Computed values

[HSE06] Pd5NiGeSi2 (space group Amm2), (010) surface plane, 5.6 Å film (remark: doubtful: it includes the strain energy of another functional's geometry): surface energy γ = 1.46 J m⁻²
[GGA-PBEsol] RuCu4Al5 (space group Cm), neutral copper vacancy (next to 6 Al, 3 Cu and 1 Ru), 30-atom cell, from the pure elements: energy of formation = 1.47 eV
[PBEsol+D3] LiSrAs (space group Pnma), (010) surface, 9.0 Å film: EA = 1.55 eV
[HSE06] Pb3Cd3S5Se (space group P1), neutral S-on-Pb antisite (site 1 of 3), 24-atom cell, from the pure elements (remark: doubtful: it includes the strain energy of another functional's geometry): energy of formation = 2.12 eV
[GGA-PBEsol] RuCu3Al8 (space group C222), neutral aluminum vacancy (next to 11 Al and 4 Cu), 36-atom cell: density of states N(E) averaged over approximately EF ± 0.4 eV = 0.389 states/eV per atom
[BEEF-vdW] InSbTe2 (space group P21/m): calculated bandgap energy = 0.00 eV
[r²SCAN] SrMg8Zn4 (space group C2/m), neutral magnesium antisite on the zinc site, 26-atom cell (remark: doubtful): density of states N(E) averaged over approximately EF ± 0.4 eV = 0.361 states/eV per atom
[GGA-PBEsol] Rh8Pt (space group I4/mmm): V/N = 13.7 Å^3/atom